DFT results

r2SCAN meta-GGA predicts that tetragonal CuTaHf (space group P4/nmm, tetragonal) has an ε2 at 3 eV excluding the intraband (Drude) term of 16 and an ε2 at 5 eV excluding the intraband (Drude) term of 10. r²SCAN+rVV10 shifted to the HSE06 gap predicts that monoclinic Ta2FeS6 (space group Cm, monoclinic) has an index of refraction at 589 nm for light polarized perpendicular to the ab-plane of 3.30, a n (E ∥ b, λ = 589 nm) of 4.61 and a refractive index n along [100] at λ = 589 nm of 4.67. r²SCAN+rVV10 gives rhombohedral TaHTeSe (space group R3m, rhombohedral) an average volume per atom of 18.8 Å³/atom. r²SCAN+U gives natrochalcite-type Mo2Co2NaO10H3 an elastic modulus c46 of 2.4 GPa. r2SCAN meta-GGA predicts that monoclinic PdCoAs4 (space group P2/m, monoclinic) has a R at λ = 450 nm of 54 %, a R at λ = 550 nm of 57 %, a R at λ = 633 nm of 52 % and a R at λ = 650 nm of 52 %. r2SCAN meta-GGA gives tetragonal Zn5Fe2 (space group P4/mbm, tetragonal) a net magnetization of 0.00 μB/atom. r²SCAN+rVV10 gives HgBi2 (space group I4/mmm) a plasma frequency ωp of 8.15 eV, a Fermi-surface rms average of vF of 13.4 ×10⁵ m/s, a ρ0λ product of 10.3 ×10⁻¹⁶ Ω m², a smallest principal plasma frequency of 7.22 eV, a Drude plasma energy (maximum over directions) of 8.58 eV and a resistivity × MFP along the best axis of 9.58 ×10⁻¹⁶ Ω m². r²SCAN+rVV10 gives C15H12Cl2O2 (space group P-1) an E_form of -0.19 eV atom⁻¹.